Within PET-OMAD-S (machine-learned potential), trigonal CdHgZn2Se4 (No. 156) ((0001)-plane biaxial strain: +2%) is found to have a mean atomic volume of 26.0 Å^3/atom.